DFT results

AgSc15O16(SeO3)8 (P1) | r²SCAN | B_0 92 GPa
Cs2In2SiP4 (Ibam) | r2SCAN+rVV10 | B_0 32 GPa
MgCd2BeS4 (I-4, No. 82) | r2SCAN+rVV10 | B_0 70 GPa
YZr3N4 (P63/mmc) | r²SCAN | B_0 237 GPa
Sr2Al2Ge3 (C2/m, No. 12) | r²SCAN | B_0 51 GPa
Zr2Co3Sn2 (P-4m2) | r²SCAN | B_0 139 GPa
Sc7As3Se (P4/nmm, No. 129) | r²SCAN | B_0 87 GPa
ordered Hg0.5Zn0.5SiAs2 (I-4, No. 82) | r²SCAN | B_0 73 GPa